According to DFT-PBE, HfSiO4 (No. 166) ((0001)-plane biaxial strain: +0.75%) has an out-of-plane strain ε⊥ for the (0001) orientation of -0.884 %.
At the PET-MAD-S 1.6+D3(BJ) (machine-learned potential) level, PbSnP2 (R3m) shows an elastic tensor component C11 of 75.62 GPa, an elastic tensor component C12 of 23.18 GPa, an elastic tensor component C13 of 5.68 GPa, an elastic tensor component C33 of 25.30 GPa and an elastic tensor component C44 of -1.53 GPa.
At the PBE+D3(BJ) level, NbPtSe2Te2 (No. 6) shows a mass density of 8.537 g/cm³, an average nearest-neighbor distance of 2.631 angstrom, a lattice parameter along the a axis of 5.981 angstrom, a lattice constant b of 3.681 angstrom, a c of 6.194 angstrom and a conventional unit cell angle β of 90.62 deg.
At the DFT-PBEsol level, rhombohedral Th2Co17 (-1.5% strain applied along the [11-20] axis) shows a mean transverse normal strain of 0.495 %.